{"compound": "Hf3NbN3", "space_group": "No. 160", "method": "HSEsol", "calculated E_gap [eV]": 0.00}